At the B2GP-PLYP-D3(BJ)//ωB97X-D3(BJ) level, gaseous CaS (name: calcium monosulfide) (remark: not checked against measurements) shows a vertical ionization energy of 6.85 eV, an adiabatic ionization energy of 6.62 eV, a vertical electron affinity of 1.24 eV, an adiabatic electron affinity of 1.37 eV and an anion vertical detachment energy of 1.36 eV.

At the PBE0-D3(BJ)//ωB97X-D3(BJ) level, gaseous ZrI3 (name: zirconium triiodide) shows a vertical ionization energy of 7.46 eV.

At the PBE0-D3(BJ)//ωB97X-D3(BJ) level, gaseous Mo(CO)3(PMe3) (name: tricarbonyl(trimethylphosphine)molybdenum) (remark: not checked against measurements) shows a vertical ionization energy of 7.40 eV, an adiabatic ionization energy of 7.02 eV, a vertical electron affinity of 0.91 eV, an adiabatic electron affinity of 1.03 eV and an anion vertical detachment energy of 1.15 eV.

According to PBE0-D3(BJ)//ωB97X-D3(BJ), gaseous SnMe3(NC4H8) (name: trimethyl(pyrrolidino)tin) (remark: not checked against measurements) has a vertical ionization energy of 7.37 eV and an adiabatic ionization energy of 6.59 eV.

At the PBE0-D3(BJ)//ωB97X-D3(BJ) level, gaseous CuCp(PMe3) (name: (cyclopentadienyl)(trimethylphosphine)copper) (remark: not checked against measurements) shows a vertical ionization energy of 6.89 eV and an adiabatic ionization energy of 6.68 eV.

According to r2SCAN-D4//ωB97X-D3(BJ), gaseous Si(NMe2)3(OMe) (name: tris(dimethylamino)(methoxy)silane) (remark: not checked against measurements) has a vertical ionization energy of 7.12 eV and an adiabatic ionization energy of 6.78 eV.

At the ωB97M-V//ωB97X-D3(BJ) level, gaseous TaF5(NCMe) (name: (acetonitrile)pentafluorotantalum) (remark: not checked against measurements; probably too low, as the hole spreads too widely) shows a vertical ionization energy of 13.50 eV.

At the ωB97M-V//ωB97X-D3(BJ) level, gaseous CHF2CF2CH2F (name: 1,1,2,2,3-pentafluoropropane) (remark: unsure, as CCSD(T) disagrees) shows a vertical ionization energy of 12.34 eV.

At the r2SCAN-D4//ωB97X-D3(BJ) level, gaseous BH2(vinyl) (name: vinylborane) (remark: not checked against measurements) shows a vertical ionization energy of 10.88 eV, an adiabatic ionization energy of 9.65 eV, a vertical electron affinity of 0.37 eV, an adiabatic electron affinity of 0.60 eV and an anion vertical detachment energy of 0.61 eV.

At the ωB97M-V//ωB97X-D3(BJ) level, gaseous NiOF (name: fluorooxonickel) (remark: not checked against measurements; the double hybrid and the other functionals disagree) shows a vertical ionization energy of 11.95 eV.

At the PBE0-D3(BJ)//ωB97X-D3(BJ) level, gaseous BH2(NH3) (name: amminedihydridoboron) (remark: not checked against measurements) shows a vertical ionization energy of 6.26 eV, an adiabatic ionization energy of 5.77 eV, an adiabatic electron affinity (the anion is in loosely held pieces) of 1.38 eV and an anion vertical detachment energy (the anion is in loosely held pieces) of 1.40 eV.

At the B2GP-PLYP-D3(BJ)//ωB97X-D3(BJ) level, gaseous SnH3I (name: trihydridoiodotin) (remark: not checked against measurements) shows a vertical ionization energy of 9.45 eV, an adiabatic ionization energy of 9.11 eV and an adiabatic electron affinity of 0.85 eV.

At the CCSD(T)//ωB97X-D3(BJ) level, gaseous PH2Et (name: ethylphosphine) shows a vertical ionization energy of 9.52 eV.

At the PBE0-D3(BJ)//ωB97X-D3(BJ) level, gaseous SiH4 (name: silane) shows a vertical ionization energy of 12.42 eV.

According to CCSD(T)//ωB97X-D3(BJ), gaseous Ge(SH)2 (name: bis(sulfanyl)germanium) (remark: not checked against measurements) has a vertical ionization energy of 9.33 eV, an adiabatic ionization energy of 9.00 eV, a vertical electron affinity of 0.60 eV, an adiabatic electron affinity of 0.91 eV and an anion vertical detachment energy of 1.44 eV.

According to ωB97M-V//ωB97X-D3(BJ), gaseous ZrMeCl (name: chloro(methyl)zirconium) (remark: not checked against measurements; a ground state's spin is unsure; not a one-electron transition, so may not be a spectrum's first strong band) has a vertical ionization energy of 6.83 eV.

At the ωB97M-V//ωB97X-D3(BJ) level, gaseous BrF2 (name: bromine difluoride) (remark: not checked against measurements) shows a vertical ionization energy of 12.07 eV, an adiabatic ionization energy of 10.49 eV, a vertical electron affinity of 3.62 eV, an adiabatic electron affinity of 4.51 eV and an anion vertical detachment energy of 4.83 eV.

According to r2SCAN-D4//ωB97X-D3(BJ), gaseous SiH2(NHMe2) (name: (dimethylamine)dihydridosilicon) (remark: not checked against measurements) has a vertical ionization energy of 7.17 eV and an adiabatic ionization energy of 6.55 eV.

According to B2GP-PLYP-D3(BJ)//ωB97X-D3(BJ), gaseous Ti(SH) (name: (sulfanyl)titanium) (remark: not checked against measurements; not a one-electron transition, so may not be a spectrum's first strong band) has a vertical ionization energy of 6.65 eV.

At the B2GP-PLYP-D3(BJ)//ωB97X-D3(BJ) level, gaseous GeBr2I2 (name: dibromodiiodogermane) shows a vertical ionization energy of 9.66 eV.

According to B2GP-PLYP-D3(BJ)//ωB97X-D3(BJ), gaseous PtCl2(CO) (name: carbonyldichloroplatinum) (remark: not checked against measurements) has a vertical ionization energy of 9.86 eV, an adiabatic ionization energy of 9.78 eV, a vertical electron affinity of 2.51 eV, an adiabatic electron affinity of 3.21 eV and an anion vertical detachment energy of 3.74 eV.

According to ωB97M-V//ωB97X-D3(BJ), gaseous MoCl3(PMe3) (name: trichloro(trimethylphosphine)molybdenum) (remark: not checked against measurements; a ground state's spin is unsure) has a vertical ionization energy of 7.21 eV, an adiabatic ionization energy of 6.66 eV, a vertical electron affinity of 1.22 eV and an adiabatic electron affinity of 2.25 eV.

According to ωB97M-V//ωB97X-D3(BJ), gaseous GeCl2(SMe2) (name: dichloro(dimethyl sulfide)germanium) (remark: not checked against measurements) has a vertical ionization energy of 8.94 eV, an adiabatic ionization energy of 8.40 eV, an adiabatic electron affinity (the anion is in loosely held pieces) of 0.99 eV and an anion vertical detachment energy (the anion is in loosely held pieces) of 1.92 eV.

At the PBE0-D3(BJ)//ωB97X-D3(BJ) level, gaseous CN (name: cyano radical) (remark: not checked against measurements) shows a vertical ionization energy of 14.12 eV, a vertical electron affinity of 3.89 eV and an anion vertical detachment energy of 3.90 eV.